At the HSE06+D3 level, TiZrHfSe$_{6}$ in #149 (+1% biaxial strain in the (0001) plane) shows a calculated lowest direct band-gap energy E$_{dir}$ of 1.435 eV, a strain energy per atom of 1.917 meV per atom and a ⟨σ$_{∥}$⟩ (tension positive) of 1.351 GPa.
At the TASK level, Sr3AsClBr2 in P4/mmm (-0.5% biaxial strain in the (001) plane) shows a directionally averaged hole effective mass (harmonic mean) of 0.511 m₀.
At the HSE06+D3 level, gold(I) iodide (AuI) in #63 shows a calculated band gap E$_{g}$ of 3.02 eV.
At the MACE-MPA-0 (machine-learned potential) level, MoTaCr$_{2}$C$_{4}$ in #25 shows a compression modulus of 320 GPa.